tetragonal La₂MgP₂ (#127) was studied in DFT-r2SCAN, where its mean Bader basin volume (La) equals 22.5 Å³, its mean Bader basin volume (Mg) equals 16.1 Å³ and its mean Bader basin volume (P) equals 30.5 Å³. TlCrBr2F (P4/mmm) was studied in r²SCAN+U+rVV10, where its mean Bader basin volume (Tl) equals 28.6 Å³, its mean Bader basin volume (Cr) equals 11.6 Å³, its mean Bader basin volume (Br) equals 31.3 Å³ and its mean Bader basin volume (F) equals 14.6 Å³. Within DFT-r2SCAN, tetragonal FePd₅Te (#123) is found to have a mean Bader basin volume (Fe) of 11.0 Å³, a mean Bader basin volume (Pd) of 16.8 Å³ and a mean Bader basin volume (Te) of 21.4 Å³. orthorhombic Bi₂Se₂S (#71) was studied in r²SCAN+rVV10, where its mean Bader basin volume (Bi) equals 22.9 Å³, its mean Bader basin volume (Se) equals 33.8 Å³ and its mean Bader basin volume (S) equals 31.4 Å³. Zr3Ir5 (Cmmm) was studied in DFT-r2SCAN, where its mean Bader basin volume (Zr) equals 11.7 Å³ and its mean Bader basin volume (Ir) equals 19.6 Å³. Within DFT-r2SCAN, Sc2Au3Zn5 (Cmc21) is found to have a mean Bader basin volume (Sc) of 11.7 Å³, a mean Bader basin volume (Au) of 25.1 Å³ and a mean Bader basin volume (Zn) of 14.8 Å³. Within r²SCAN+rVV10, triclinic C₁₃H₁₃NO₆ (#2) is found to have a mean Bader basin volume (C) of 9.0 Å³, a mean Bader basin volume (H) of 5.9 Å³, a mean Bader basin volume (O) of 16.1 Å³ and a mean Bader basin volume (N) of 7.1 Å³. monoclinic ScTiTe₄ (#10) was studied in r²SCAN+rVV10, where its mean Bader basin volume (Sc) equals 11.4 Å³, its mean Bader basin volume (Ti) equals 11.1 Å³ and its mean Bader basin volume (Te) equals 37.5 Å³. orthorhombic Sr₂BiInSe₅ (#36) was studied in r²SCAN+rVV10, where its mean Bader basin volume (Sr) equals 19.8 Å³, its mean Bader basin volume (Bi) equals 23.4 Å³, its mean Bader basin volume (In) equals 19.6 Å³ and its mean Bader basin volume (Se) equals 34.0 Å³. Within DFT-r2SCAN, Ca2Au3ZnGe4 (P-4m2) is found to have a mean Bader basin volume (Ca) of 14.2 Å³, a mean Bader basin volume (Au) of 25.8 Å³, a mean Bader basin volume (Zn) of 15.3 Å³ and a mean Bader basin volume (Ge) of 19.8 Å³. orthorhombic YPdAg₂ (#63) was studied in DFT-r2SCAN, where its mean Bader basin volume (Y) equals 16.0 Å³, its mean Bader basin volume (Pd) equals 20.4 Å³ and its mean Bader basin volume (Ag) equals 21.8 Å³. orthorhombic SrNi₂Sn₂ (#70) was studied in DFT-r2SCAN, where its mean Bader basin volume (Sr) equals 19.7 Å³, its mean Bader basin volume (Ni) equals 17.5 Å³ and its mean Bader basin volume (Sn) equals 27.0 Å³. Within DFT-r2SCAN, MgHfPt4Zn2 (P4/mmm) is found to have a mean Bader basin volume (Mg) of 5.0 Å³, a mean Bader basin volume (Hf) of 11.7 Å³, a mean Bader basin volume (Pt) of 21.3 Å³ and a mean Bader basin volume (Zn) of 11.3 Å³. monoclinic RhAl₄ (#15) was studied in DFT-r2SCAN, where its mean Bader basin volume (Rh) equals 36.3 Å³ and its mean Bader basin volume (Al) equals 10.9 Å³. Within DFT-r2SCAN, orthorhombic Pd₂PtCu (#65) is found to have a mean Bader basin volume (Pd) of 14.7 Å³, a mean Bader basin volume (Pt) of 16.4 Å³ and a mean Bader basin volume (Cu) of 11.2 Å³. monoclinic CsRbSnSe₂S (#12) was studied in r²SCAN+rVV10, where its mean Bader basin volume (Cs) equals 40.8 Å³, its mean Bader basin volume (Rb) equals 29.4 Å³, its mean Bader basin volume (Sn) equals 20.4 Å³, its mean Bader basin volume (Se) equals 45.3 Å³ and its mean Bader basin volume (S) equals 36.5 Å³. Within DFT-r2SCAN, tetragonal Zr₄Bi₂Sb (#122) is found to have a mean Bader basin volume (Zr) of 17.9 Å³, a mean Bader basin volume (Bi) of 32.7 Å³ and a mean Bader basin volume (Sb) of 31.2 Å³. cubic LaCuO₃ was studied in DFT-r2SCAN, where its mean Bader basin volume (La) equals 17.2 Å³, its mean Bader basin volume (Cu) equals 6.8 Å³ and its mean Bader basin volume (O) equals 10.9 Å³. Within DFT-r2SCAN, tetragonal Y₅IrPd₄ (#123) is found to have a mean Bader basin volume (Y) of 15.1 Å³, a mean Bader basin volume (Ir) of 27.9 Å³ and a mean Bader basin volume (Pd) of 26.9 Å³. Within DFT-r2SCAN, rhombohedral Sr₂Pt₆AlP (#166) is found to have a mean Bader basin volume (Sr) of 19.1 Å³, a mean Bader basin volume (Pt) of 24.4 Å³, a mean Bader basin volume (Al) of 5.6 Å³ and a mean Bader basin volume (P) of 13.1 Å³. triclinic C₄₀H₃₂N₂O₄ (#2) was studied in r²SCAN+rVV10, where its mean Bader basin volume (C) equals 10.5 Å³, its mean Bader basin volume (H) equals 6.0 Å³, its mean Bader basin volume (O) equals 16.0 Å³ and its mean Bader basin volume (N) equals 14.2 Å³. monoclinic Nb₆NiRu₅ (#12) was studied in DFT-r2SCAN, where its mean Bader basin volume (Nb) equals 13.4 Å³, its mean Bader basin volume (Ni) equals 14.0 Å³ and its mean Bader basin volume (Ru) equals 18.3 Å³. Within DFT-r2SCAN, orthorhombic LaEuGa₃O₇ (#35) is found to have a mean Bader basin volume (La) of 19.0 Å³, a mean Bader basin volume (Eu) of 18.8 Å³, a mean Bader basin volume (Ga) of 9.0 Å³ and a mean Bader basin volume (O) of 15.3 Å³. hexagonal Sc₃Pd₂PtGa₃ (#189) was studied in DFT-r2SCAN, where its mean Bader basin volume (Sc) equals 10.9 Å³, its mean Bader basin volume (Pd) equals 23.8 Å³, its mean Bader basin volume (Pt) equals 23.4 Å³ and its mean Bader basin volume (Ga) equals 17.1 Å³. trigonal Li₂CeBr₆ (#162) was studied in r²SCAN+rVV10, where its mean Bader basin volume (Li) equals 3.9 Å³, its mean Bader basin volume (Ce) equals 18.5 Å³ and its mean Bader basin volume (Br) equals 37.9 Å³. Na5AlO4 (Pmmn) was studied in DFT-r2SCAN, where its mean Bader basin volume (Na) equals 9.1 Å³, its mean Bader basin volume (Al) equals 3.7 Å³ and its mean Bader basin volume (O) equals 21.5 Å³. Within r²SCAN+U, tetragonal Li₂MnTiO₄ (#119) is found to have a mean Bader basin volume (Li) of 3.0 Å³, a mean Bader basin volume (Mn) of 9.4 Å³, a mean Bader basin volume (Ti) of 6.9 Å³ and a mean Bader basin volume (O) of 13.6 Å³. tetragonal AcTh₂GeN₅ (#140) was studied in DFT-r2SCAN, where its mean Bader basin volume (Ac) equals 21.4 Å³, its mean Bader basin volume (Th) equals 17.7 Å³, its mean Bader basin volume (Ge) equals 9.0 Å³ and its mean Bader basin volume (N) equals 14.0 Å³. monoclinic Co₆Al₁₉ (#12) was studied in DFT-r2SCAN, where its mean Bader basin volume (Co) equals 31.0 Å³ and its mean Bader basin volume (Al) equals 8.8 Å³. orthorhombic RbK₂AgO₂ (#58) was studied in DFT-r2SCAN, where its mean Bader basin volume (Rb) equals 28.0 Å³, its mean Bader basin volume (K) equals 21.4 Å³, its mean Bader basin volume (Ag) equals 31.5 Å³ and its mean Bader basin volume (O) equals 18.8 Å³. rhombohedral RaSrI₄ (#166) was studied in r²SCAN+rVV10, where its mean Bader basin volume (Ra) equals 33.1 Å³, its mean Bader basin volume (Sr) equals 21.6 Å³ and its mean Bader basin volume (I) equals 52.0 Å³. tetragonal Hf₂Pt₃Ag (#99) was studied in DFT-r2SCAN, where its mean Bader basin volume (Hf) equals 12.3 Å³, its mean Bader basin volume (Pt) equals 20.7 Å³ and its mean Bader basin volume (Ag) equals 17.7 Å³.